According to r2SCAN-D4//ωB97X-D3(BJ), the reactant complex of the gas-phase oxidative addition Rh(C2H4)(acac) + HBr → RhH(C2H4)(acac)Br (singlet; acac: acetylacetonate) (remark: not checked against measurements) has a relative enthalpy at 298 K (vs. separated reactants) of -79.7 kJ mol⁻¹. At the ωB97M-V//ωB97X-D3(BJ) (ωB97X-V for some structures) level, the reactant complex of the gas-phase protolysis Ni(acac)2 + HCOOH → Ni(HCOO)(acac) + Hacac (triplet; Hacac: acetylacetone (enol), acac: acetylacetonate) (remark: not checked against measurements; a ground state's spin is unsure) shows a relative enthalpy at 298 K (vs. separated reactants) of -80.6 kJ mol⁻¹. At the r2SCAN-D4//ωB97X-D3(BJ) level, the product complex of the gas-phase protolysis Co(EtCp)2 + HI → Co(EtCp)I + EtCpH (doublet; EtCpH: 1-ethylcyclopentadiene) (remark: not checked against measurements) shows a relative enthalpy at 298 K (vs. separated reactants) of -63.7 kJ mol⁻¹. According to PBE0-D3(BJ)//ωB97X-D3(BJ), the reactant complex of the gas-phase protolysis AlH(CH3)2 + CH3CH2OH → Al(CH3CH2O)(CH3)2 + H2 (singlet) (remark: not checked against measurements) has a relative enthalpy at 298 K (vs. separated reactants) of -84.5 kJ mol⁻¹. According to r2SCAN-D4//ωB97X-D3(BJ), an intermediate of the gas-phase ligand exchange Rh(CH3)3F3 + Al(CH3)3 → Rh(CH3)4F2 + Al(CH3)2F (doublet, whose only reacting bonds are the old Al-C and the new Al-F, off the path) (remark: not checked against measurements; a species has a lower, rearranged form) has a relative enthalpy at 298 K (vs. separated reactants) of -233.9 kJ mol⁻¹. According to ωB97M-V//ωB97X-D3(BJ), the reactant complex of the gas-phase insertion MoHCp(CO)3 + SiF2 → Mo(SiHF2)Cp(CO)3 (singlet) (remark: not checked against measurements) has a relative enthalpy at 298 K (vs. separated reactants) of -22.9 kJ mol⁻¹. According to ωB97M-V//ωB97X-D3(BJ), the encounter complex of SiH₃N(CH₃)₂ and SiHCl preceding the gas-phase insertion that yields CH₃N(CH₃)SiH₂SiH₂Cl (singlet) (remark: not checked against measurements) has a relative enthalpy at 298 K (vs. separated reactants) of -109.1 kJ mol⁻¹. According to r2SCAN-D4//ωB97X-D3(BJ), the pre-reaction complex of the gas-phase protolysis W(NH₂)₃Cl₃ + NH₃ → W(NH₂)₄Cl₂ + HCl (singlet) (remark: not checked against measurements) has a relative enthalpy at 298 K (vs. separated reactants) of -26.5 kJ mol⁻¹.